Relaxed structures from a DFT study of interstitial Si at the C core of the Lomer edge dislocation in SiC (F-43m)

They can include metastable forms and reference structures, such as a clean host or a free molecule. Learned potentials proposed many of the starting structures, and made any amorphous part.

The defect in the dipole's cell (C280Si281, charge +1, net moment 1 μB), relaxed in r2SCAN:
561
Lattice="15.3561 -15.482 -1.5404 15.3562 15.482 1.5401 0 0 12.3218" pbc="T T T"
Si 15.389 -13.788 -0.012
C 17.015 -12.709 -0.004
C 14.002 -12.597 -0.023
Si 15.752 -9.394 -0.006
Si 18.825 -9.446 -0.007
Si 12.733 -9.332 -0.002
Si 9.724 -9.228 0.001
C 20.416 -8.362 -0.011
C 14.268 -8.278 -0.002
C 17.308 -8.309 -0.005
C 8.183 -8.217 0
C 11.262 -8.227 -0.001
Si 6.649 -5.175 -0.001
Si 9.717 -5.176 -0.001
Si 12.716 -5.086 -0.001
Si 15.7 -5.003 -0.002
Si 18.773 -4.969 -0.006
Si 21.904 -4.897 -0.001
Si 25.107 -4.836 0.028
C 8.184 -4.187 -0.001
C 5.183 -4.069 -0.001
C 11.184 -4.07 -0.001
C 14.139 -3.916 -0.001
C 17.175 -3.871 -0.001
C 20.275 -3.809 -0.004
C 23.478 -3.665 0.025
C 26.761 -3.746 0.025
Si 7.042 -1.046 -0.001
Si 9.334 -1.045 -0.001
Si 4.201 -0.677 -0.001
Si 12.178 -0.679 -0.001
Si 1.169 -0.574 -0.001
Si 15.215 -0.585 -0.002
Si 18.302 -0.52 -0.003
Si 28.806 -0.492 -0.005
Si 21.473 -0.38 -0.009
Si 25.652 -0.31 0.015
C 15.196 -14.865 1.54
Si 17.152 -11.62 1.539
Si 14.116 -11.535 1.539
C 18.772 -10.557 1.538
C 15.689 -10.478 1.539
C 12.681 -10.39 1.539
Si 8.182 -7.201 1.539
Si 11.26 -7.204 1.539
Si 14.269 -7.211 1.539
Si 17.299 -7.206 1.537
Si 20.393 -7.231 1.528
Si 23.518 -7.205 1.537
C 6.639 -6.192 1.539
C 9.725 -6.193 1.539
C 12.761 -6.134 1.539
C 15.761 -6.096 1.538
C 18.828 -6.093 1.535
C 21.925 -6.077 1.522
Si 8.187 -3.184 1.539
Si 5.264 -3.026 1.539
Si 11.11 -3.027 1.539
Si 14.002 -2.83 1.539
Si 17.017 -2.771 1.54
Si 20.082 -2.7 1.535
C 6.778 -2.054 1.54
C 9.598 -2.055 1.539
C 3.959 -1.758 1.54
C 12.42 -1.761 1.54
C 15.413 -1.672 1.54
C 18.455 -1.617 1.541
C 28.662 -1.575 1.548
C 21.524 -1.508 1.533
Si 6.26 1.44 1.538
Si 10.128 1.439 1.539
Si 3.093 1.609 1.537
Si 13.303 1.602 1.539
Si 16.385 1.664 1.538
Si 19.403 1.753 1.535
Si 27.784 1.857 1.483
Si 22.247 2.047 1.531
Si 24.845 2.029 1.52
C 8.19 2.416 1.538
C 4.806 2.663 1.538
C 11.58 2.662 1.539
C 14.74 2.761 1.539
C 17.793 2.824 1.538
C 20.696 3.016 1.541
C 26.4 3.017 1.542
Si 6.619 5.952 1.536
Si 9.747 5.96 1.539
Si 12.894 6.051 1.539
Si 15.976 6.084 1.539
Si 18.991 6.147 1.54
Si 22.001 6.251 1.541
C 8.18 7.124 1.536
C 11.29 7.149 1.54
C 14.413 7.183 1.539
C 17.454 7.207 1.539
C 20.462 7.254 1.54
Si 19.004 10.398 1.539
Si 16.013 10.489 1.539
Si 12.919 10.552 1.547
C 14.539 11.629 1.542
C 17.582 11.571 1.54
Si 23.09 -2.661 1.62
Si 26.976 -2.618 1.57
C 23.555 3.266 1.557
C 25.774 -1.198 1.675
Si 15.389 -13.787 3.091
C 17.015 -12.708 3.083
C 14.002 -12.597 3.102
Si 15.751 -9.395 3.083
Si 18.822 -9.446 3.081
Si 12.732 -9.332 3.081
Si 9.723 -9.228 3.078
C 20.413 -8.361 3.081
C 14.267 -8.278 3.08
C 17.305 -8.309 3.081
C 8.183 -8.217 3.079
C 11.261 -8.227 3.079
Si 6.65 -5.176 3.08
Si 9.715 -5.177 3.08
Si 12.711 -5.087 3.08
Si 15.688 -5.006 3.08
Si 18.745 -4.978 3.08
Si 21.833 -4.99 3.08
Si 25.073 -4.876 3.08
C 8.183 -4.187 3.08
C 5.185 -4.069 3.08
C 11.18 -4.07 3.08
C 14.13 -3.916 3.08
C 17.154 -3.873 3.08
C 23.335 -3.859 3.08
C 20.233 -3.823 3.08
C 26.761 -3.764 3.08
Si 24.322 -1.186 3.08
Si 7.048 -1.047 3.08
Si 9.336 -1.047 3.08
Si 4.221 -0.676 3.08
Si 12.173 -0.679 3.08
Si 1.223 -0.57 3.08
Si 15.202 -0.583 3.08
Si 18.268 -0.52 3.08
Si 28.954 -0.474 3.08
Si 21.38 -0.389 3.08
Si 26.231 -0.101 3.08
C 5.927 0.382 3.08
C 10.463 0.379 3.08
C 2.859 0.529 3.08
C 13.547 0.518 3.08
C 16.616 0.578 3.08
C 19.688 0.667 3.08
C 24.388 0.915 3.08
C 27.693 0.894 3.08
C 22.65 1.01 3.08
Si 8.189 3.587 3.079
Si 4.923 3.768 3.079
Si 11.456 3.769 3.08
Si 14.591 3.855 3.08
Si 17.642 3.913 3.08
Si 20.604 4.076 3.08
Si 26.484 4.083 3.08
Si 23.546 4.257 3.08
C 6.601 4.793 3.079
C 9.773 4.797 3.079
C 12.959 4.931 3.08
C 16.056 4.991 3.08
C 19.051 5.088 3.08
C 22.016 5.237 3.08
C 25.073 5.242 3.08
Si 11.288 8.296 3.081
Si 14.406 8.293 3.08
Si 17.447 8.276 3.079
Si 20.46 8.278 3.079
C 12.865 9.419 3.081
C 15.95 9.395 3.079
C 18.958 9.35 3.079
C 9.721 9.467 3.083
Si 14.717 12.729 3.08
Si 17.73 12.656 3.08
C 16.33 13.823 3.083
Si 23.09 -2.661 4.54
C 25.774 -1.198 4.484
C 15.118 -14.886 4.62
Si 17.145 -11.621 4.627
Si 14.112 -11.535 4.64
C 18.768 -10.558 4.624
C 15.686 -10.476 4.63
C 12.678 -10.388 4.621
Si 8.182 -7.203 4.62
Si 11.259 -7.204 4.62
Si 14.268 -7.21 4.622
Si 17.299 -7.205 4.624
Si 20.393 -7.231 4.632
Si 23.518 -7.205 4.623
C 6.639 -6.193 4.62
C 9.724 -6.193 4.62
C 12.759 -6.134 4.621
C 15.761 -6.096 4.622
C 18.827 -6.092 4.625
C 21.925 -6.077 4.638
Si 8.187 -3.184 4.621
Si 5.264 -3.027 4.621
Si 11.11 -3.027 4.621
Si 14.002 -2.83 4.62
Si 17.016 -2.771 4.62
Si 20.082 -2.7 4.625
Si 26.976 -2.618 4.59
C 6.778 -2.054 4.62
C 9.597 -2.055 4.621
C 3.959 -1.758 4.62
C 12.42 -1.761 4.62
C 15.413 -1.672 4.62
C 18.455 -1.617 4.619
C 28.662 -1.575 4.611
C 21.524 -1.508 4.627
Si 6.26 1.441 4.621
Si 10.127 1.438 4.621
Si 3.092 1.609 4.623
Si 13.304 1.601 4.621
Si 16.385 1.664 4.622
Si 19.403 1.753 4.625
Si 22.247 2.047 4.629
Si 24.845 2.029 4.64
C 8.189 2.416 4.621
C 4.805 2.663 4.621
C 11.58 2.662 4.621
C 14.74 2.761 4.621
C 17.793 2.824 4.621
C 20.696 3.016 4.619
C 26.4 3.017 4.617
C 23.555 3.266 4.603
Si 6.615 5.95 4.621
Si 9.745 5.958 4.621
Si 12.894 6.049 4.62
Si 15.976 6.083 4.62
Si 18.991 6.147 4.62
Si 22.001 6.251 4.618
C 8.175 7.122 4.62
C 11.289 7.146 4.62
C 14.413 7.182 4.62
C 17.455 7.206 4.62
C 20.462 7.254 4.619
Si 19.007 10.397 4.62
Si 12.921 10.54 4.62
Si 16.017 10.486 4.62
C 14.546 11.627 4.62
C 17.587 11.57 4.62
Si 27.784 1.857 4.676
Si 25.107 -4.835 6.132
C 23.478 -3.664 6.134
C 26.761 -3.746 6.134
Si 25.653 -0.31 6.145
Si 15.345 -13.807 6.165
C 16.989 -12.719 6.162
C 13.944 -12.638 6.168
Si 15.75 -9.392 6.167
Si 18.822 -9.446 6.167
Si 12.73 -9.33 6.162
Si 9.72 -9.231 6.16
C 20.415 -8.362 6.171
C 14.266 -8.276 6.162
C 17.307 -8.307 6.166
C 8.181 -8.219 6.159
C 11.258 -8.227 6.16
Si 6.649 -5.176 6.161
Si 9.716 -5.176 6.161
Si 12.715 -5.086 6.161
Si 15.7 -5.002 6.162
Si 18.773 -4.968 6.165
Si 21.904 -4.897 6.161
C 8.183 -4.187 6.161
C 5.183 -4.069 6.161
C 11.183 -4.07 6.161
C 14.139 -3.916 6.161
C 17.175 -3.87 6.161
C 20.275 -3.808 6.164
Si 7.042 -1.045 6.161
Si 9.334 -1.045 6.161
Si 4.201 -0.677 6.161
Si 12.178 -0.679 6.161
Si 1.17 -0.574 6.161
Si 15.215 -0.585 6.162
Si 18.302 -0.52 6.162
Si 28.806 -0.491 6.165
Si 21.473 -0.379 6.169
C 5.914 0.38 6.16
C 10.465 0.379 6.161
C 2.83 0.523 6.16
C 13.553 0.517 6.161
C 16.63 0.575 6.161
C 19.721 0.663 6.161
C 27.413 0.718 6.172
C 22.718 1.016 6.153
C 24.372 1.033 6.165
Si 8.188 3.587 6.162
Si 4.92 3.767 6.163
Si 11.456 3.769 6.161
Si 14.591 3.854 6.162
Si 17.642 3.912 6.162
Si 20.602 4.076 6.16
Si 26.479 4.085 6.164
Si 23.545 4.251 6.153
C 6.599 4.793 6.163
C 9.772 4.797 6.162
C 12.959 4.931 6.161
C 16.056 4.991 6.161
C 19.05 5.089 6.159
C 22.015 5.235 6.153
C 25.069 5.242 6.156
Si 11.288 8.296 6.159
Si 14.406 8.293 6.161
Si 17.447 8.275 6.161
Si 20.46 8.277 6.16
C 18.959 9.349 6.161
C 12.865 9.419 6.159
C 15.951 9.395 6.161
C 9.721 9.467 6.158
Si 14.717 12.729 6.16
Si 17.73 12.656 6.161
C 16.33 13.824 6.158
C 15.09 -14.899 7.701
Si 14.092 -11.554 7.701
Si 17.136 -11.627 7.702
C 18.764 -10.561 7.703
C 15.674 -10.485 7.701
C 12.675 -10.386 7.701
Si 8.181 -7.204 7.701
Si 11.26 -7.204 7.701
Si 14.272 -7.207 7.701
Si 17.311 -7.198 7.703
Si 20.417 -7.205 7.704
Si 23.537 -7.185 7.698
C 6.639 -6.194 7.701
C 9.724 -6.193 7.701
C 12.762 -6.133 7.701
C 15.769 -6.093 7.702
C 18.845 -6.082 7.705
C 21.969 -6.028 7.705
Si 8.185 -3.183 7.701
Si 5.255 -3.025 7.701
Si 11.114 -3.026 7.701
Si 14.019 -2.829 7.701
Si 17.064 -2.767 7.701
Si 20.215 -2.677 7.701
Si 26.853 -2.65 7.692
Si 23.519 -2.511 7.681
C 6.772 -2.054 7.701
C 9.598 -2.055 7.701
C 3.941 -1.76 7.7
C 12.43 -1.763 7.7
C 15.44 -1.675 7.7
C 18.526 -1.618 7.699
C 28.557 -1.598 7.695
C 21.732 -1.488 7.698
C 25.345 -1.465 7.667
Si 6.248 1.438 7.702
Si 10.129 1.438 7.701
Si 3.07 1.603 7.703
Si 13.308 1.6 7.702
Si 16.392 1.661 7.702
Si 19.413 1.749 7.703
Si 27.689 1.777 7.715
Si 22.25 2.053 7.698
Si 24.837 2.063 7.705
C 8.188 2.416 7.702
C 4.794 2.66 7.702
C 11.582 2.662 7.702
C 14.743 2.76 7.702
C 17.797 2.823 7.702
C 20.696 3.021 7.698
C 26.39 3.032 7.702
C 23.54 3.29 7.695
Si 6.617 5.952 7.705
Si 9.747 5.96 7.702
Si 12.894 6.051 7.701
Si 15.976 6.084 7.701
Si 18.991 6.146 7.701
Si 22.001 6.247 7.698
C 8.179 7.124 7.704
C 11.29 7.149 7.7
C 14.412 7.183 7.701
C 17.454 7.207 7.701
C 20.462 7.252 7.699
Si 19.005 10.397 7.702
Si 16.013 10.489 7.701
Si 12.919 10.552 7.693
C 14.539 11.629 7.698
C 17.582 11.57 7.701
Si 15.344 -13.808 9.236
C 16.989 -12.72 9.239
C 13.944 -12.639 9.234
Si 15.753 -9.392 9.236
Si 18.828 -9.441 9.239
Si 12.731 -9.33 9.24
Si 9.721 -9.23 9.242
C 14.268 -8.276 9.24
C 17.31 -8.306 9.238
C 20.426 -8.35 9.24
C 8.182 -8.219 9.242
C 11.259 -8.227 9.242
Si 6.648 -5.175 9.241
Si 9.717 -5.175 9.241
Si 12.72 -5.085 9.241
Si 15.711 -4.999 9.241
Si 18.796 -4.955 9.241
Si 21.95 -4.865 9.241
Si 25.119 -4.846 9.241
C 8.183 -4.187 9.241
C 5.181 -4.069 9.241
C 11.186 -4.07 9.241
C 14.146 -3.915 9.241
C 17.192 -3.868 9.241
C 20.313 -3.794 9.241
C 26.758 -3.768 9.241
C 23.536 -3.661 9.241
Si 7.039 -1.045 9.241
Si 9.333 -1.045 9.241
Si 4.191 -0.678 9.241
Si 12.182 -0.68 9.241
Si 1.147 -0.579 9.241
Si 15.226 -0.586 9.241
Si 18.325 -0.522 9.241
Si 28.759 -0.508 9.241
Si 21.521 -0.376 9.241
Si 25.557 -0.365 9.241
C 5.908 0.378 9.241
C 10.467 0.378 9.241
C 2.816 0.518 9.241
C 13.558 0.515 9.241
C 16.641 0.572 9.241
C 19.738 0.661 9.241
C 27.351 0.679 9.241
C 22.721 1.041 9.241
C 24.362 1.048 9.241
Si 8.188 3.587 9.242
Si 4.916 3.766 9.242
Si 11.457 3.77 9.242
Si 14.592 3.855 9.241
Si 17.642 3.912 9.241
Si 20.602 4.076 9.241
Si 26.478 4.087 9.241
Si 23.538 4.258 9.241
C 6.599 4.793 9.243
C 9.773 4.799 9.242
C 12.958 4.933 9.242
C 16.055 4.992 9.241
C 19.05 5.089 9.241
C 22.01 5.241 9.241
C 25.066 5.244 9.241
Si 11.289 8.307 9.236
Si 14.404 8.298 9.239
Si 17.446 8.277 9.241
Si 20.461 8.275 9.241
C 18.958 9.349 9.241
C 12.864 9.428 9.237
C 15.949 9.397 9.241
C 9.732 9.49 9.23
Si 14.657 12.729 9.24
Si 17.705 12.658 9.241
C 16.288 13.817 9.239
C 15.118 -14.887 10.781
Si 17.146 -11.622 10.774
Si 14.112 -11.536 10.761
C 18.77 -10.559 10.776
C 15.687 -10.477 10.771
C 12.679 -10.388 10.78
Si 8.182 -7.202 10.781
Si 11.261 -7.203 10.781
Si 14.273 -7.208 10.78
Si 17.31 -7.2 10.777
Si 20.418 -7.206 10.777
Si 23.537 -7.185 10.783
C 6.639 -6.192 10.781
C 9.726 -6.193 10.781
C 12.764 -6.133 10.78
C 15.77 -6.093 10.78
C 18.845 -6.083 10.777
C 21.969 -6.028 10.776
Si 8.185 -3.183 10.781
Si 5.255 -3.025 10.781
Si 11.114 -3.026 10.781
Si 14.019 -2.829 10.781
Si 17.064 -2.767 10.781
Si 20.215 -2.677 10.781
Si 26.853 -2.65 10.79
Si 23.519 -2.511 10.801
C 6.772 -2.054 10.781
C 9.598 -2.055 10.781
C 3.941 -1.76 10.782
C 12.43 -1.763 10.781
C 15.44 -1.675 10.781
C 18.526 -1.618 10.782
C 28.557 -1.598 10.786
C 21.732 -1.488 10.784
C 25.345 -1.465 10.814
Si 6.249 1.438 10.78
Si 10.129 1.438 10.781
Si 3.07 1.603 10.78
Si 13.308 1.6 10.78
Si 16.392 1.661 10.78
Si 19.413 1.749 10.779
Si 27.689 1.776 10.766
Si 22.25 2.053 10.783
Si 24.837 2.063 10.776
C 8.189 2.415 10.781
C 4.795 2.659 10.781
C 11.582 2.662 10.781
C 14.743 2.76 10.781
C 17.797 2.823 10.78
C 20.696 3.02 10.783
C 26.39 3.032 10.78
C 23.54 3.29 10.787
Si 6.623 5.958 10.78
Si 9.749 5.965 10.781
Si 12.892 6.055 10.781
Si 15.975 6.086 10.781
Si 18.99 6.146 10.781
Si 22.001 6.247 10.784
C 8.185 7.135 10.781
C 11.289 7.157 10.781
C 14.411 7.187 10.781
C 17.454 7.207 10.781
C 20.462 7.251 10.783
Si 19.002 10.399 10.781
Si 16.008 10.492 10.781
Si 12.917 10.55 10.781
C 14.529 11.629 10.781
C 17.577 11.572 10.781
C 5.915 0.38 12.321
C 10.465 0.378 12.321
C 2.83 0.522 12.322
C 13.553 0.517 12.321
C 16.631 0.575 12.32
C 19.721 0.663 12.321
C 27.413 0.718 12.31
C 22.718 1.016 12.329
C 24.372 1.033 12.317
Si 8.19 3.587 12.319
Si 4.921 3.767 12.318
Si 11.457 3.77 12.32
Si 14.591 3.855 12.32
Si 17.641 3.913 12.319
Si 20.602 4.076 12.321
Si 26.48 4.085 12.318
Si 23.545 4.251 12.329
C 6.602 4.794 12.318
C 9.774 4.799 12.32
C 12.958 4.933 12.32
C 16.055 4.992 12.32
C 19.05 5.089 12.322
C 22.015 5.235 12.328
C 25.069 5.242 12.326
Si 11.289 8.306 12.326
Si 14.404 8.298 12.323
Si 17.446 8.277 12.321
Si 20.46 8.278 12.321
C 12.864 9.428 12.325
C 15.949 9.398 12.321
C 18.958 9.35 12.321
C 9.732 9.49 12.333
Si 14.657 12.729 12.322
Si 17.705 12.658 12.321
C 16.288 13.817 12.323
